Computed values

N_O with an additional F near the a-SiO₂/a-InGaZnO₄ interface, model 2 (1.5 Å into the a-InGaZnO₄ from interface 1) was studied in HSE (remark: one site in one model; shallow levels aren't counted; includes a wider rearrangement of the stack; its depth differs with its charge), where its lowest-formation-energy charge state with the Fermi level at the valence band edge of amorphous InGaZnO₄ equals 4 e and its q at E_F = E_CBM of amorphous InGaZnO₄ equals 0.00 e.
Within ωB97M-V/SMD//B3LYP-D4, the aqueous cleavage of the Si-O bond of Si(OH)3-OSiH3 (a cluster model of SiO2) by water (6 further explicit waters, in pure water, an alternative to the lowest path found, associative path) (remark: this method missed its lab check) is found to have a Gibbs free energy barrier at 25 °C (largest rise from the reactants or any preceding minimum) of 78.0 kJ mol⁻¹.
A Zr atom (bonded to 7 O at 2.02 to 2.43 Å; 3.3 Å into the amorphous ZrO2 from the electrode's outer plane) in a stack of TiN(001)/a-ZrO₂/TiN(001) MIM structure with 5.2 added oxygen atoms per nm² was studied in r²SCAN (remark: one small model of the interface), where its q_Bader(Zr) in the ground state equals 2.68 e and its number of screening electrons drawn onto the core-hole atom in states within roughly 1 eV of the Fermi energy equals 0.50.
HfI4 adsorbed on a full inhibitor layer of acetylacetone (enol) (bound by Hacac + OH* → C5H7O2* + H2O; 3.3 per nm²), less one molecule per cell, on amorphous HfO2 with 6.7 OH per nm² (1.19 nm² cell) was studied in transition-state theory on r2SCAN+rVV10 (remark: not checked against measurements; one patch of a glass that a learned potential made; with estimated vibrations), where its activation energy of non-dissociative desorption at 250 °C (Arrhenius) equals 1.40 eV, its log10 of the desorption prefactor of the molecularly adsorbed species in s⁻¹ at 250 °C equals 18.5, its log10 of the first-order rate constant for molecular desorption in s⁻¹ at 150 °C equals 1.9, its log10 of the first-order rate constant for molecular desorption in s⁻¹ at 250 °C equals 5.1 and its log10 of the first-order rate constant for molecular desorption in s⁻¹ at 350 °C equals 7.2.
Within r²SCAN, a Zn atom (bonded to 4 O; 3.87 Å from the defect) at interstitial H (charge -1; as H on metal; nearest metals In at 1.7 Å, Zn at 2.7 Å, In at 2.7 Å, Zn at 3.9 Å and Ga at 3.9 Å) in low-density a-InGaZnO₄ model with ρ = 5.53 g·cm⁻³ (remark: not checked against measurements; a learned potential made the glass; usually not the lowest form at this charge; includes a lasting rearrangement of the glass; without the cell's charged background, about 0.2 eV higher per unit of positive charge; with the core hole its sign may differ) is found to have a Zn 1s binding energy shift in the initial-state approximation, relative to the Zn mean in the pristine film of -0.12 eV and a Zn 1s binding energy shift in the initial-state approximation, relative to the same atom without the defect of -0.12 eV.
Within HSE, the point defect Y_Al in alpha-Al₂O₃ (charge +1, spin 1/2, about C1 symmetry, nucleus: O with 4 Al at 1.87 to 2.01 Å, 2.49 Å from the atom with the most spin) is found to have a smallest-magnitude principal value of the ¹⁷O hyperfine tensor of 3.66 MHz, a ¹⁷O principal hyperfine coupling constant (middle by magnitude) of 3.72 MHz, a ¹⁷O principal hyperfine coupling constant (largest in magnitude) of -42.8 MHz and a core spin-polarisation contribution to A_iso(¹⁷O) of 12.8 MHz.
the gas-phase dissociative electron attachment e⁻ + AsOCl → AsO⁻ + Cl was studied in ωB97M-V//ωB97X-D3(BJ) (remark: not checked against measurements), where its thermochemical reaction threshold ΔE(0 K) equals 2.16 eV.
Within HSE06 (partly with r2SCAN force constants) + T-matrix and Boltzmann transport, interstitial Cu in BN (F-43m) (charge -1, no free-carrier scattering, 1e20 defects/cm³, 300 K, relaxation-time approximation) (remark: the same calculation in r2SCAN missed its lab check on dopants that give free carriers; the defect's scattering is probably a little low; from a small supercell, whose images affect the defect strongly) is found to have a cut-off frequency below which phonon modes account for 50% of the lattice heat conduction of 9.0 THz and a MFP below which phonons contribute 50% of the lattice thermal conductivity of 87 nm.
wurtzite-structure Al₀.₇₅Sc₀.₂₅N with 16.7% of its cation sites occupied by La ((0001) film, +2% biaxial strain, one Al₂₈Sc₁₂La₈N₄₈ SQS) was studied in GGA-PBEsol (remark: the same calculation in r2SCAN+rVV10 missed its lab check), where its k_t² equals 22.8 %.
Within r2SCAN with HSE06 band edges, the point defect Ti_Si in tetragonal HfSiO₄ (I4₁/amd) (using elemental reference phases for the atomic chemical potentials) (remark: not checked against measurements) is found to have a defect formation energy E^f for a mid-gap Fermi level of 0.23 eV and a ground-state defect charge for E_F − E_V = E_g/2 of 0.00 e.
Within HSE06-D3(BJ)//r2SCAN+rVV10, the reaction GeCl2(g) → GeCl2* (addition to dangling bonds; the Ge atom bridges the two sites) at the two atoms of one dimer (bare Ge and bare Ge) on otherwise H-covered Si(001)-2×1 (2.36 nm² cell) (remark: not checked against measurements) is found to have a reaction energy relative to the separated reactants of -1.62 eV.
the (3̄01) twinning boundary in the β polymorph of Ga₂O₃ was studied in HSE (remark: not checked against measurements), where its work of separation, W_sep equals 1.17 J/m2.
SiMe3Cl adsorbed on fluorinated bixbyite In2O3(111), with 3.4 bridging F per nm² (molecularly adsorbed at 0.56 per nm²) was studied in r2SCAN+rVV10 (remark: not checked against measurements; at best metastable, as a reacted form is lower in r2SCAN+rVV10), where its adsorption energy, defined as E(adsorbate/surface) − E(surface) − E(free adsorbate) equals -0.93 eV.
Within r2SCAN-D4//ωB97X-D3(BJ), the gas-phase reaction MoOF4 + Si(OCH3)(OSiH3)3 → MoO(OSi(OSiH3)3)F3 + CH3F (second reactant: a molecular model of a methoxy group; surface modeled: silica) (remark: not checked against measurements) is found to have a H(TS) − H(separated reactants) at 298 K on the singlet (S = 0) surface of 173.9 kJ mol⁻¹.
Within r2SCAN+rVV10, EtSH adsorbed on bare hexagonal La2O3(0001) (molecularly adsorbed at 0.83 per nm²) (remark: at best metastable, as a reacted form is lower in r2SCAN+rVV10) is found to have a shortest bond from adsorbate S to surface La of 3.20 Å.
a 4-layer MoS₂ slab with stacking order AbA BcB CaC AbA (bottom-up stacking notation, uppercase anions) was studied in optB86b-vdW (remark: not checked against measurements), where its valence band edge referenced to the upper vacuum level equals -5.595 eV and its CB edge position vs. top vacuum level equals -4.595 eV.
Within r2SCAN-D4//ωB97X-D3(BJ), Cl⁻ formation from gas-phase SiCl by electron attachment with loss of atomic Si (remark: not checked against measurements) is found to have a thermochemical reaction threshold ΔE(0 K) of 0.88 eV.
Within TASK, H-decorated O vacancy near the interface of amorphous Al₂O₃ on amorphous InGaZnO₄ (6.6 Å into the a-InGaZnO₄ from interface 2) (remark: one site in one model; a metastable level in HSE06; the glass itself may hold the carrier; the passivant doesn't stay bonded at the defect; includes a wider rearrangement of the stack; the same calculation in HSE06 missed its lab check) is found to have a +2/+1 trap level above the valence band edge of amorphous InGaZnO₄ of 0.80 eV.
the reaction [La(OH)₃(H₂O)₅] ⇌ [La(OH)₄(H₂O)₂]⁻ + 2 H₂O + H⁺ in aqueous solution was studied in PBE0-D3(BJ)/SMD//B3LYP-D4 with 12 explicit outer waters (remark: the same calculation in ωB97M-V/SMD missed its lab check; the method's mean absolute error on like measurements is 2.2 log units), where its acid ionization constant (pK_a) at 25 °C equals 10.9.
a regular Al-O bond near the interface of Al2O3 on cation-terminated In0.5Ga0.5As(001) (1.3 Å into the amorphous Al2O3 from interface 1, the upper cation-terminated (001) face of In0.5Ga0.5As against Al2O3, total charge 0, reaction: among the atoms of Al-O + H2, a step that breaks Ga-O, O-Al, O-Al and H-H and forms Ga-H, In-O and O-H) was studied in HISS (remark: one path at one site in one model; not checked against measurements), where its final-state energy on the reaction path, measured from the unreacted neutral site and isolated H₂ equals 1.29 eV.
single yttrium adatom on a suspended pristine graphene membrane was studied in r2SCAN+rVV10 (remark: this method missed its lab check), where its adsorption energy at the most stable site, relative to the isolated atom (positive = bound) equals 1.75 eV, its transition-state energy for penetration relative to the free atom equals 7.08 eV, its energy at the most stable site relative to bulk Y equals 2.59 eV and its saddle-point energy for Y permeation through the sheet, relative to bulk Y equals 11.42 eV.
Within HSE06 on r2SCAN geometries, a periodically ordered alloy containing 1 Sn_Ge per 8 Ge lattice sites in Ge (Fd3̄m) (cell formula Ge₇Sn, SG P4̄3m, charge 0, tensile axis [111], other σ_ij = 0) (remark: on a coarse k-mesh that may miss the band edges) is found to have an energy gap E_g at the strain where the r2SCAN stress is largest (top of the filled states to bottom of the empty states, vanishing if the solute adds free electrons or holes) of 0.00 eV.
HfCl4 adsorbed on a full inhibitor layer of acetic acid (bound by AcOH + NH2* → C2H3O2* + NH3; 4.3 per nm²), less one molecule per cell, on non-crystalline Si₃N₄ with 4.3 surface NH₂ and 4.3 surface NH per square nanometer (cell footprint 1.16 nm², gas pressure set to 10 Pa) was studied in transition-state theory on optB88-vdW//r2SCAN+rVV10 (remark: not checked against measurements; one patch of a glass that a learned potential made; the slab has a lower form; with estimated vibrations), where its log10 of the fractional coverage of physisorbed or chemisorbed intact molecules in equilibrium with the gas at 250 °C, not counting reactions equals 0.0.
Within r2SCAN ΔSCF, an O atom (bonded to 2 Si at 1.61 to 1.62 Å with an angle of 146°; 2.5 Å from the defect's centre; 3.5 Å into the amorphous SiO2 from the electrode's outer plane) at F on O's site (2.4 Å into the amorphous SiO2 from the electrode's outer plane) in a stack of amorphous SiO2 between Ru(0001) electrodes with 1.1 more O per nm² (remark: atoms' shifts narrowly missed their lab check; one small model of the interface; the shift's zero is unsure by a few tenths of an eV) is found to have an E_B(O 1s) − ⟨E_B⟩(O 1s in defect-free amorphous SiO₂, 3–5.5 Å from the metal) of 0.54 eV.